DFT results

WTa₂O₈ (No. 8) / DFT (r2SCAN) / electron effective mass m*: 0.84 m_0
AlGaIn₂P₄ (No. 115) / DFT-PBEsol / Debye temperature derived from elastic moduli: 361.7 K
ZrV₂N (No. 65) / HISS (remark: doubtful: the k-mesh, or the interpolation on it, may be too coarse) / lowest zone-center optical phonon frequency (negative if imaginary): 174.0 1/cm
HgZnTe2 (I-42d), at 3 GPa / DFT (LDA) / average volume per atom: 28.6 Å³ per atom
AlAu₂Cd (No. 123) / r2SCAN+SOC / average volume per atom: 17.5 Å³ per atom
antiperovskite InSc₃N / DFT-PBEsol / compression modulus: 115 GPa
Hg₄Pb₂Se₃S₃ (No. 1) / hybrid DFT (HSE06) (remark: doubtful: it relaxed to a cell whose proportions differ from the given one's by over 8%) / theoretical minimum vertical band gap: 2.120 eV / hole effective mass mh* harmonically averaged over directions: 0.911 m_0
Ag₈La₂SrBa (No. 71) / DFT-PBEsol (remark: without LO-TO splitting) / maximum zone-center phonon frequency (no LO-TO splitting): 154 1/cm
2H-Au / r2SCAN+D3(BJ) / density of states within about 0.2 eV of the Fermi energy: 0.277 states/eV per atom / average band velocity magnitude at EF: 13.99 10⁵ m/s
CaAg3Ga2 (Cmmm), +1% biaxial strain in the (001) plane / DFT-PBEsol / lowest zone-center optical phonon frequency (negative if imaginary): 48.54 1/cm
TaHf4VC3 (P3m1) / PET-OMat-S (machine-learned potential) / enthalpy of formation: -0.59 eV atom⁻¹
ordered Si₀.₅Ge₀.₁₂₅Sn₀.₃₇₅ (No. 8), uniaxial [100] strain of -3%, laterally clamped / DFT-PBEsol / theoretical band gap Eg: 0.00 eV